First-principles data

the study of a defect (r²SCAN, against HSE06's band edges) run on ordered Ga0.75Al0.25P (space group P-43m, no. 215), Zn atom occupying an Al lattice site (Zn(Al)) finished: defect formation energy at mid-gap under the most favorable growth conditions = -0.04 eV
DFT-r2SCAN run on AlHf2NZr(011) (space group Cmcm, no. 63) finished: surface energy = 2.08 J m⁻²